{"compound": "tetragonal Cu4Pt", "space_group": "I4/m, no. 87", "method": "PET-OMAD-S (machine-learned potential)", "elastic constant C44 [GPa]": 72.17, "Poisson's ratio (Hill average)": 0.378, "longitudinal speed of sound in a polycrystal [km/s]": 4.390, "transverse speed of sound in a polycrystal [km/s]": 1.948, "elastic Debye temperature [K]": 284.6}
{"compound": "Fr2NbOF5", "space_group": "I4mm", "system": "-1.5% uniaxial strain along [100]", "method": "DD-r2SCANH", "calculated band gap [eV]": 9.21}
{"compound": "orthorhombic NbAlO4", "space_group": "Cmmm, no. 65", "system": "ε_biax = +2% in the (100) plane, all other strains zero", "method": "DFT (r2SCAN)", "energy relative to the unstrained cell [meV/atom]": 14.81, "mean in-plane stress, positive in tension [GPa]": 11.45}
{"compound": "tetragonal Cu3AsTe4", "space_group": "I-42m, no. 121", "method": "DFT (r2SCAN)", "formation energy [eV per atom]": -0.07}